First-principles data

Formula	Space group	measured	Functional	Formation energy [eV/atom]
MgCdZn2S4	I-4	-	r²SCAN+rVV10	-1.08
MnTi2O6	P42/mnm	-	r²SCAN+U	-2.80
Ag₁₅CuN₃₂P₁₆	I4̄, tetragonal	-	r²SCANh	-0.20
Ag₄CuIn₄Li₅O₂₀Sc₆	C2/m, monoclinic	-	r²SCAN	-2.32
AlLu₃N	Pm3̄m, cubic	-	r²SCAN	-1.05
F₅H₄Li	I4/m, tetragonal	-	r²SCAN+rVV10	-1.96
LiY3Zn4	Im-3m	-	r²SCAN	-0.31
AgAuMo₂O₁₂V₂	P2/c, monoclinic	-	r²SCAN+U	-1.74
TlLaTe2	P63/mmc	-	r²SCAN+rVV10	-1.31
SSiZr	P4/nmm, tetragonal	-	r²SCAN	-1.36
AsBi₃Y₄	P4/nmm, tetragonal	-	r²SCAN	-1.27
Bi₂O₃	P23, cubic	Bi2O3 (monoclinic, P21/c): formation enthalpy -574 kJ/mol, or -1.19 eV/atom (298 K)	r²SCAN	-1.24
GeSe₄TeW₂	P3, trigonal	-	r²SCAN	-0.44
ThTcGaH2	P63/mmc	-	r²SCAN	-0.45
Bi₃SY₄	R3̄m, rhombohedral	-	r²SCAN+rVV10	-1.38
Ba₂In₂Se₅	Pbca, orthorhombic	-	r²SCAN+rVV10	-1.52